α-cristobalite SiO2(101) with 4.9 single silanols per nm², band of the rock of CH3 bonded to O (6 modes per cell) at the reacting site before the step O-Hf(OMe)3* + H2O → O-Hf(OH)(OMe)2* + MeOH (earlier: Hf(OMe)4 monomer binds at O-H and loses OMe as MeOH), 1.6 nm² cell by PBEsol (remark: not checked against measurements) → per-cell infrared absorption intensity for light polarized normal to the surface 3.2 km/mol